We ran r²SCAN+rVV10 on Br3Cl4Nb3Te (space group #156) and found that its modulus of rigidity (G) is 16 GPa and its modulus of elasticity in tension is 39 GPa.